Y2RhIrAl4 in Amm2
functional: r²SCAN
DOS at the Fermi level (SOC included): 0.60 per eV per atom
cohesive energy per atom with spin-orbit coupling (SOC): 5.17 eV/atom

IrBi4Br2 in C2/m
functional: r²SCAN+rVV10
avg. Bader charge (Ir): -1.01 e
avg. Bader charge (Bi): 0.56 e
avg. Bader charge (Br): -0.61 e

O₁₂P₃SbTiZn in R3c, #161
functional: HSE06
calculated band gap: 2.36 eV

NO₃Ti₄ in Pm3̄m, #221
functional: r²SCAN
remark: metallic, and in good metals electrons carry most of the heat
K/G: 2.09
compressional wave velocity: 8.33 km s⁻¹
transverse sound velocity: 4.50 km s⁻¹
average elastic wave velocity vm: 5.02 km s⁻¹
θ_Debye: 701 K
minimal lattice thermal conductivity (k_min): 2.1 W m⁻¹ K⁻¹

CsF₄H₅I₂O₆ in P2₁/c, #14
functional: r²SCAN
mean Cs Bader volume: 35.7 Å3
mean H Bader volume: 1.5 Å3
mean I Bader volume: 15.4 Å3
mean O Bader volume: 17.6 Å3
mean F Bader volume: 16.7 Å3

Au₄GaGe in P2/m, #10
functional: r²SCAN
remark: metallic, and in good metals electrons carry most of the heat
K/G: 5.60
compressional wave velocity: 2.93 km s⁻¹
transverse sound velocity: 1.11 km s⁻¹
average elastic wave velocity vm: 1.26 km s⁻¹
θ_Debye: 143 K
minimal lattice thermal conductivity (k_min): 0.42 W m⁻¹ K⁻¹

CsO₈Os₂Rb in C2/m, #12
functional: r²SCAN+rVV10
electron band mass: 7.00 m_e

Hf₆N₅ in C2/m, #12
functional: r²SCAN
elastic tensor component C11: 426 GPa
elastic tensor component C12: 152 GPa
elastic tensor component C13: 171 GPa
elastic tensor component C22: 426 GPa
elastic tensor component C23: 170 GPa
elastic tensor component C33: 413 GPa

LiO₄PV in Cmcm, #63
functional: HSE06
largest magnitude of the magnetisation integrated over one V-centred atomic sphere: 2.26 Bohr magnetons

Ga3Sn5 in Cmmm
functional: r²SCAN
ε′(633 nm): -39
imaginary dielectric function ε2(633 nm): 31

AgMg₅Pd₄ in P4/mmm, #123
functional: r²SCAN
Ag-site Vzz: 1.30 ×10²¹ V/m²
EFG asymmetry parameter η at the Ag site: 0.00

FeGeMnTi in F4̄3m, #216
functional: r²SCAN
unscreened Drude plasma frequency ħω_p: 3.02 eV
first (lowest) plasmon energy: 17.30 eV
absorptance averaged over the solar spectrum in the opaque limit: 48 %
luminous transmittance of a 10 nm thick film: 20 %
average interband dielectric loss factor ε″ over the 800–2500 nm band: 26